Calculated properties

- Lu2MgSe4 (Fd-3m), at 300 K: r2SCAN+rVV10 median free path (heat carriers) 140 nm, median speed (heat carriers) 1.9 km/s, median lifetime (heat carriers) 57 ps
- RuGa3 (P42/mnm): r²SCAN highest polar longitudinal frequency 345 cm-1
- Be3Mn4Ge3O12S (P-43n): r2SCAN+U and HSE06 largest shear thickness coupling k2 0.4 %, largest clamped film e31f 0.12 C/m², largest harvesting figure 0.25 GPa
- Ca2Bi (I4/mmm): r2SCAN+rVV10 compliances at 0 K (S11 + S12) 13.6 1/TPa, compliances at 0 K (S13) -2.53 1/TPa, compliances at 0 K (S33) 12.0 1/TPa
- β-zinc diphosphide (P2_1/c), at 300 K: r²SCAN median free path (heat carriers) 350 nm, median speed (heat carriers) 3.1 km/s, median lifetime (heat carriers) 98 ps
- MgPdF6 (P-31c): r²SCAN mean phonon frequency (Mg) 318 cm-1, mean phonon frequency (Pd) 282 cm-1, mean phonon frequency (F) 335 cm-1
- Bi2Te2S (R3m): r2SCAN and r2SCAN+rVV10 (remark: signs depend on the cell's orientation) electrons' part of the Pockels coefficient (r33) -2.48 pm/V, electrons' part of the Pockels coefficient (r22) -2.15 pm/V, electrons' part of the Pockels coefficient (r51) -2.15 pm/V, electrons' part of the Pockels coefficient (r13) -1.30 pm/V
- BaAg2S2 (P-3m1): r2SCAN + SOC undoped Seebeck coefficient (a, 900 K) -485 μV/K, undoped Seebeck coefficient (c, 900 K) -500 μV/K
- NiCuSb2 (P-3m1): r²SCAN plasma energy (a) 6.7 eV, plasma energy (c) 5.2 eV
- AuAlS2 (R-3m), n-type conduction: HSE06 + SOC Seebeck coefficient at 600 K (doping 1e+18 per cm³) -541 μV/K, Seebeck coefficient at 600 K (doping 1e+19 per cm³) -344 μV/K, Seebeck coefficient at 600 K (doping 1e+20 per cm³) -160 μV/K, Seebeck coefficient at 600 K (doping 1e+21 per cm³) -44 μV/K
- nickel chromite (NiCr2O4) (Ima2): r2SCAN+U percent change of axes for 1 percent of volume (a) 0.17, percent change of axes for 1 percent of volume (b) 0.51, percent change of axes for 1 percent of volume (c) 0.32
- AgZnInTe3 (Cm), at 300 K: r2SCAN+rVV10 lattice thermal conductivity 2.3 W/(m K), isotopically pure lattice thermal conductivity 2.3 W/(m K), lattice thermal conductivity in 100 nm grains 1.4 W/(m K), lattice thermal diffusivity 1.8 mm²/s, isochoric heat capacity 1.27 MJ/(m³ K), heat capacity weighted anharmonic linewidth percent of frequency 2.9